With LDA, we obtain for Ga2SbP (P-4m2) (remark: doubtful: it includes the strain energy of another functional's geometry) a ΔH_mix relative to GaP (F-43m) and GaSb (F-43m) of 63.71 meV atom⁻¹.